AgCuCdSiTe4 [I-4], Au-on-Cd substitution (AuCd), 1 in 5 / DFT-HSE06 (remark: doubtful: the k-mesh, or the interpolation on it, may be too coarse) / calculated widest band gap in the vicinity of the Fermi level: 1.017 eV